First-principles data

We ran a mean-field microkinetic model on r²SCAN+rVV10//rev-vdW-DF2 (worse than guessing on published processes) on Ru growth on Ru(0001) by thermal ALD with successive exposures to Ru(C6H6)(cyclohexa-1,3-diene), NH3 and H2 (doses: 10 Pa for 2 s then 100 Pa for 10 s then 100 Pa for 10 s, with 5 s purges, chd: 1,3-cyclohexadiene) (remark: this model missed its lab check; the model has no sink for the precursor's carbon, so any that stays limits growth; unlimited, CVD-like growth from an endless supply of gas, with solid C favoured) and found that its net Ru atom uptake per ALD cycle at 100 °C is 120 atoms/nm².